| Formula | Symmetry | System | Method | Birefringence at 1100 nm |
|---|---|---|---|---|
| Ag2PdCl6 | P-31m | gap: own, wavelength: 1100, thickness: 500 | r²SCAN | 1.098 |